{"formula": "Zn-doped monoclinic Hf0.5Zr0.5O2 (P21/c) with Zn on 9.38% of cation sites and charge-compensating vacancies on 4.69% of O sites", "case": "unstressed, disorder represented by a single Zr15Hf14Zn3O61 quasirandom cell", "xc": "r2SCAN meta-GGA", "remark": "not checked against measurements", "ΔE relative to the polar Pca2_1 phase [meV per formula unit]": -48.3}
{"formula": "orthorhombic antipolar ZrO2 (space group No. 61, Pbca) containing gadolinium on 12.5% and niobium on 12.5% of its cation sites", "case": "unstressed, disorder represented by a single Zr24Gd4Nb4O64 quasirandom cell", "xc": "r²SCAN+rVV10", "remark": "not checked against measurements", "ΔE relative to the polar Pca2_1 phase [meV per formula unit]": -8.9}
{"formula": "monoclinic (P21/c) Hf0.5Zr0.5O2 with Ti on 12.5% of the cation sites", "case": "stress-free, one quasi-random Hf14Zr14Ti4O64 cell", "xc": "HSE06 on r²SCAN+rVV10 geometries", "remark": "not checked against measurements", "ΔE relative to the polar Pca2_1 phase [meV per formula unit]": -69.3}
{"formula": "nonpolar orthorhombic Pbcn polymorph of Hf0.5Zr0.5O2 in which Gd occupies 3.12% of the metal positions and F occupies 1.56% of the anion positions", "case": "unstressed, disorder represented by a single Zr16Hf15GdO63F quasirandom cell", "xc": "r2SCAN meta-GGA", "remark": "not checked against measurements", "ΔE relative to the polar Pca2_1 phase [meV per formula unit]": 52.1}
{"formula": "tetragonal P42/nmc Hf0.5Zr0.5O2 with Ba substituting 3.12% of the cation sites and charge-compensating vacancies on 1.56% of the O sites", "case": "unstressed, disorder represented by a single Zr16Hf15BaO63 quasirandom cell", "xc": "r²SCAN+rVV10", "remark": "this method missed its lab check; the tetragonal cell is distorted, and is tetragonal only on average", "ΔE relative to the polar Pca2_1 phase [meV per formula unit]": 36.6}
{"formula": "monoclinic (P21/c) ZrO2 in which Ge takes 12.5% of the metal sites by successively filling neighbouring metal planes normal to the a axis of the polar structure", "case": "fully relaxed Zr28Ge4O64 supercell", "xc": "HSE06 on r²SCAN+rVV10 geometries", "remark": "not checked against measurements", "ΔE relative to the polar Pca2_1 phase [meV per formula unit]": -42.6}
{"formula": "P21/c ZrO2 co-doped with 6.25% Y and 3.12% Si on the cation sublattice, charge-compensated by vacancies on 1.56% of O sites", "case": "unstressed, disorder represented by a single Zr29Y2SiO63 quasirandom cell", "xc": "r2SCAN meta-GGA", "remark": "not checked against measurements", "ΔE relative to the polar Pca2_1 phase [meV per formula unit]": -38.0}
{"formula": "P21/c Hf0.5Zr0.5O2 co-doped with 6.25% Al and 6.25% Ga on the cation sublattice, charge-compensated by vacancies on 3.12% of O sites", "case": "unstressed, disorder represented by a single Hf14Zr14Al2Ga2O62 quasirandom cell", "xc": "DFT-LDA", "remark": "not checked against measurements; the polar phase is strongly distorted", "ΔE relative to the polar Pca2_1 phase [meV per formula unit]": -43.8}
{"formula": "monoclinic (P21/c) ZrO2 with Sb on 6.25% of the cation sites and compensating vacancies on 1.56% of the O sites", "case": "stress-free, one quasi-random Zr30Sb2O63 cell", "xc": "DFT-LDA", "remark": "not checked against measurements", "ΔE relative to the polar Pca2_1 phase [meV per formula unit]": -25.4}
{"formula": "vacancy-compensated antipolar Pbca-Hf0.5Zr0.5O2 (3.12 cation% La, 3.12 cation% Y, 1.56% of O sites vacant)", "case": "unstressed, disorder represented by a single Hf15Zr15LaYO63 quasirandom cell", "xc": "HSE06 on r²SCAN+rVV10 geometries", "remark": "not checked against measurements", "ΔE relative to the polar Pca2_1 phase [meV per formula unit]": -9.2}
{"formula": "orthorhombic antipolar HfO2 (space group No. 61, Pbca) containing lutetium on 6.25% and niobium on 6.25% of its cation sites", "case": "unstressed, disorder represented by a single Hf28Lu2Nb2O64 quasirandom cell", "xc": "DFT-LDA", "remark": "not checked against measurements", "ΔE relative to the polar Pca2_1 phase [meV per formula unit]": -17.3}
{"formula": "P21/c ZrO2 with 6.25% of the cations replaced by Gd and 6.25% by Nb", "case": "unstressed, disorder represented by a single Zr28Gd2Nb2O64 quasirandom cell", "xc": "HSE06 on r²SCAN+rVV10 geometries", "remark": "not checked against measurements", "ΔE relative to the polar Pca2_1 phase [meV per formula unit]": -51.0}
{"formula": "antipolar o-HfO2 (Pbca) with 9.38% Be cation substitution compensated by 4.69% vacancies on the O sublattice", "case": "unstressed, disorder represented by a single Hf29Be3O61 quasirandom cell", "xc": "r²SCAN+rVV10", "remark": "not checked against measurements; the polar phase is strongly distorted; a more distorted form of the stress-free polar phase is lower", "ΔE relative to the polar Pca2_1 phase [meV per formula unit]": -11.8}
{"formula": "orthorhombic antipolar HfO2 (space group No. 61, Pbca) containing gadolinium on 12.5% and tantalum on 12.5% of its cation sites", "case": "unstressed, disorder represented by a single Hf24Gd4Ta4O64 quasirandom cell", "xc": "DFT-LDA", "remark": "not checked against measurements", "ΔE relative to the polar Pca2_1 phase [meV per formula unit]": -14.3}
{"formula": "tetragonal (P42/nmc) Hf0.5Zr0.5O2 with N on 6.25% of the anion sites and compensating vacancies on 3.12% of the O sites", "case": "stress-free, one quasi-random Hf16Zr16O58N4 cell", "xc": "HSE06 on r²SCAN+rVV10 geometries", "remark": "the same calculation in r2SCAN+rVV10 missed its lab check", "ΔE relative to the polar Pca2_1 phase [meV per formula unit]": 11.6}
{"formula": "t-phase (P42/nmc) ZrO2 with Al dopants on 6.25% of cation sites and both compensating (1.56%) and uncompensated (3.12%) vacancies on the O sublattice", "case": "unstressed, disorder represented by a single Zr30Al2O61 quasirandom cell", "xc": "DFT (PBEsol)", "remark": "the same calculation in r2SCAN+rVV10 missed its lab check", "ΔE relative to the polar Pca2_1 phase [meV per formula unit]": 11.6}